Computed values

In2BaTe4 (Cccm, No. 66) | r2SCAN+rVV10 | nearest neighbours (In–Te): 2.79 Å | nearest neighbours (Ba–Te): 3.59 Å